Simulation summary

Compound, Space group, Case, Theory, Electronic DOS in a window of about ±0.2 eV centered on the Fermi energy [states/eV per atom]
Pt2GeSi, Cm, in the Sn2GeSi lattice, rSCAN, 0.395